Crystal, Symmetry, Functional, Result
CaZrGeO5, C2/c, r²SCAN, E_f -2.98 eV per atom
lithium manganese palladium oxide (Li4MnPdO6), C2, r2SCAN+U, mean atomic spin moment of manganese including its induced spin density 3 μ_B
intermetallic V2WMn3, P4/mmm, r²SCAN, net magnetization 0.34 Bohr magnetons per atom
tantalum vanadium oxide (TaVO4), P21/c, r2SCAN+U shifted to the HSE06 gap, static index of refraction (electronic only) 2.23; ε_∞ 4.96; refractive index at 589 nm 2.32; Δn (long-wavelength limit) 0.093; birefringence (λ = 589 nm) 0.099; absorption threshold for vertical transitions at α = 1 μm⁻¹ 2.72 eV
rubidium manganese tin telluride (Rb2MnSnTe4), Fddd, r2SCAN+rVV10, EFG tensor eigenvalue V_zz for Rb -1.99 ×10²¹ V/m²; asymmetry parameter η of the Rb EFG tensor 0.85; magnitude of the Rb quadrupole coupling constant 6.43 MHz; highest NQR transition frequency for Rb 3.59 MHz; EFG tensor eigenvalue V_zz for Mn -0.63 ×10²¹ V/m²; asymmetry parameter η of the Mn EFG tensor 0.26
Chevrel-phase AgMo6Se8, -, r²SCAN, λ_dip (reflectance) 490 nm; dip reflectivity R_dip 37 %
Y3Mg3CuAuZn, P-6, r²SCAN, maximum ρλ over the transport axes 21.9 ×10⁻¹⁶ Ω m²
lithium nickel scandium fluoride (LiNiScF6), P42nm, r2SCAN+U, n-type DOS effective mass 3.9 mₑ; N_c at 300 K 1.9e+20 cm^-3; gap to the next-higher conduction band in the same spin channel 0.00 eV; spin splitting between the conduction band edges 0.80 eV; hole effective mass 31 mₑ; density of states effective mass of holes 18 mₑ